Calculated properties

Formula; Symmetry; Method; Result; experimental value
SnNaF₅; C2/c; HSE06 hybrid DFT; computed least direct gap 6.94 eV; -
Zn₃Rb₂S₄; Ibam; HSE06 hybrid DFT; "computed least direct gap 3.83 eV; computed band gap with spin-orbit coupling 3.81 eV"; -
AgNa₅Ge₂S₇; C2/c; HSE06 hybrid DFT; "computed least direct gap 2.95 eV; computed band gap with spin-orbit coupling 2.93 eV"; -
MgMnTi2O6; R3; r2SCAN+U; computed least direct gap 2.58 eV; -
Zr₃CuBa₂F₂₀; P1; HSE06 hybrid DFT; computed least direct gap 3.88 eV; -
rhombohedral Bi₂Se₃; -; r2SCAN+D4; computed least direct gap 0.69 eV; band gap 0.28 eV (tetradymite type)
RaGaAlSe4; P4/nbm; HSE06 hybrid DFT; "computed least direct gap 3.21 eV; computed band gap with spin-orbit coupling 2.81 eV"; -
BiIn2GaS6; P21/m; HSE06 hybrid DFT; computed least direct gap 2.76 eV; -